Computed values

With PBE0-D3(BJ) on r2SCAN+rVV10 geometries, we obtain for the reaction Si-O + HCl → Si-Cl + H-O of one molecule with one Si-O bond in amorphous MgSiO3 (at one 1.62 Å bond picked as typical, with the attacked Si bonded to 4 O, and the leaving O to 1 Si and 2 Mg at angles of 97° and 129° to the bond) (remark: a learned potential made the glass; the molecule splits at another bond first) a calculated HOMO–LUMO gap of the product cell at Γ of 6.42 eV.
With ωB97X-D3(BJ), we obtain for the transition state of the gas-phase abstraction IrH(PF3)4 + H → Ir(PF3)4 + H2 (doublet path) an imaginary frequency magnitude of 561 cm-1, a Hirshfeld fragment charge (first reactant) of -0.01 e and a summed atomic spin populations Σρ_spin of the reactant 1 fragment of 0.20.
Calculations on F on O's site in amorphous InGaZnO4 of low density (5.53 g/cm³) (mean over sites) with HSE06 (remark: a learned potential made the glass; not checked against measurements; some of the neutral vacancies are shallow in r2SCAN, and may ionise in a larger cell) yield a Fermi level, counted upwards from the conduction band minimum, at which the ion takes two electrons and parts into a neutral O vacancy and a distant ion (charge +1) of 0.37 eV.
Calculations on ferroelectric orthorhombic (Pca2_1) Hf0.5Zr0.5O2(111) sandwiched between short-circuited Rh(111) electrodes (6 cation planes thick, ordered alloy, fcc Rh strained to fit the film, abrupt single-domain model, polarization counted from cubic fluorite, with 1/2 N added for each outermost cation at its top interface, at the bottom electrode) with LDA on r2SCAN+rVV10 geometries (remark: the same calculation in r2SCAN+rVV10 missed its lab check; includes any change in the interface's bonding) yield a change in the interfacial barrier EC − EF on ferroelectric switching (P away from minus toward the electrode) of -0.05 eV.
Calculations on In_Si near the a-SiO2/a-InGaZnO4 interface (at a depth of 2.1 Å in amorphous SiO2 from interface 2, 4-fold coordinated by O) with r2SCAN (remark: one site in one model; includes a wider rearrangement of the stack; involves a charge at which the stack's own anions bond to each other; not converged with the cell's size; the same calculation in HSE06 missed its lab check) yield a U_eff (q = 0) of -0.28 eV.
With rev-vdW-DF2, we obtain for an interstitial O atom beneath the W(100) surface (energetically most favourable site 2.15–4.3 Å into the slab, at 1.2 O atoms per square nanometre) an O height above the topmost atoms of the clean surface of -3.29 Å, a nearest-neighbor O–W distance of 1.95 Å and a Bader charge of the oxygen atom of -1.27 e.
With PBEsol ΔSCF on HSE06 geometries, we obtain for an O atom (bonded to 3 Al at 1.73 to 1.90 Å; 4.3 Å from the defect's centre; 2.1 Å into the amorphous Al2O3 from the interface) at an O vacancy with 2 N in place of 2 O beside it (charge 0; 0.6 Å into the amorphous InGaZnO4 from the interface) in a stack of a-Al2O3/a-InGaZnO4 stack (remark: atoms' shifts narrowly missed their lab check; one small model of the interface; includes a wider rearrangement of the stack) an O 1s XPS peak shift toward higher binding energy from the average position inside the amorphous Al2O3 before the defect is introduced of -0.65 eV, an oxygen 1s chemical shift excluding final-state screening, referred to the average photoemission line inside the amorphous Al2O3 film without the defect of -0.73 eV and a screening contribution to the O 1s binding-energy shift with respect to the average inside the a-Al2O3 without the defect of 0.08 eV.
With r2SCAN+rVV10//rev-vdW-DF2, we obtain for cyclic C(CHCH2)CH(O)CHCHCH adsorbed on the Rh(100) surface (remark: the same calculation in rev-vdW-DF2 missed its lab check) a formation energy (gas-phase references: CH4, H2O, H2) of 6.35 eV.